DFT results

compound & space group & case & method & remark & result \\
\hline
CuAlSnSe$_{4}$ & I$\bar{4}$, #82 & - & PBEsol & - & frequency of the lowest Γ-point optical mode (negative values denote imaginary frequencies) 64.45 cm^-1 \\
CrS & P63/mmc & - & HSEsol & not the ground state & computed band-gap energy 0.0 eV \\
MgAs$_{2}$ & I4$_{1}$22, #98 & - & HSE06 & - & average electron effective mass 0.16 m0 \\
PdAuAgIn & Pmmm, #47 & fixed PdAuCuIn cell & PBEsol & - & λ$_{e}$-ph 0.234; electron mean free path at 300 K 18.34 nm \\